Calculated properties

compound	symmetry	system	method	remark	result
germanium (Ge)	Fd-3m, No. 227	Lomer dislocation, Burgers vector 1/2⟨110⟩, line along ⟨110⟩, glide plane (001), core structure: 5/7 ring, dipole array with cores 20 Å apart	r2SCAN meta-GGA	not checked against measurements; the crystal between the cell's cores is strongly sheared	min. ΔV_Voronoi/V_bulk at the core -10.7 %; max. ΔV/V_bulk of the atomic Voronoi cells at the core 22.3 %
boron monoarsenide (BAs)	F-43m, No. 216	interstitial-type Frank partial dislocation, b = 1/3⟨111⟩, line direction ⟨110⟩, stacking fault on (111), lowest-energy core structure found, dislocation dipole array with core separation 17 Å	r2SCAN meta-GGA	not checked against measurements	minimum relative change in atomic Voronoi volume at the B core, relative to bulk -23.4 %; max. ΔV/V_bulk of the atomic Voronoi cells at the B core 19.1 %
gallium(III) arsenide (GaAs)	F-43m, No. 216	90° partial dislocation of Shockley type, Burgers vector 1/6⟨112⟩, line along ⟨110⟩, glide plane (111), core structure: glide set, with the single-period reconstruction, dipole array with cores 20 Å apart	r2SCAN meta-GGA	not checked against measurements	minimum relative change in atomic Voronoi volume at the Ga core, relative to bulk -5.5 %; max. ΔV/V_bulk of the atomic Voronoi cells at the Ga core 6.9 %
AlN	P63mc	basal 30° Shockley partial, Burgers vector 1/3⟨1-100⟩, line along ⟨11-20⟩, glide plane (0001), core structure: Al core: glide set, with its core atoms paired along the line; N core: glide set, unreconstructed, dipole array with cores 14 Å apart	r2SCAN meta-GGA	not checked against measurements	minimum relative change in atomic Voronoi volume at the Al core, relative to bulk -3.6 %; max. ΔV/V_bulk of the atomic Voronoi cells at the Al core 16.3 %